Simulation summary

According to r2SCAN + a Boltzmann size-effect model, B19 WIr (Pmma) ((011) top surface, current in that plane and perpendicular to [100], single crystal with fully diffuse surfaces) (remark: not checked against measurements; its bulk resistivity comes from a calculation that missed its lab check) has a film resistivity ρ at t = 5 nm, T = 295 K of 20.2 μΩ cm, a film resistivity ρ at t = 10 nm, T = 295 K of 16.0 μΩ cm and a film resistivity ρ at t = 20 nm, T = 295 K of 13.7 μΩ cm.
At the harmonic transition-state theory on rev-vdW-DF2 level, CH3(ads) → CH2(ads) + H(ads) on IrAl(110) with mixed Al/Ir termination (remark: this method missed its lab check on barriers) shows a log10 kf(200 °C) in s⁻¹ of 8.1, a log10 kf(300 °C) in s⁻¹ of 8.8, a log10 kf(400 °C) in s⁻¹ of 9.3 and a log10 kb (s⁻¹ per site, unit coverages) at 300 °C of 8.0.
According to B2GP-PLYP-D3(BJ)//ωB97X-D3(BJ), dissociative ionization of gaseous GaCl(NH3) to GaCl⁺ + NH3 + 2e⁻ by electron impact (remark: not checked against measurements) has a thermochemical onset at 0 K of 10.23 eV.
According to PBE0-D3(BJ), gaseous GaH2(iPr) has a total dipole moment of 0.77 D, a HOMO energy, E_HOMO of -7.18 eV, a theoretical ΔE_HOMO-LUMO of 5.72 eV, a ZPE of 277.1 kJ/mol, a S°(298 K) of 344 J/(mol K) and a harmonic IR peak position of the most intense band of 1946 cm^-1.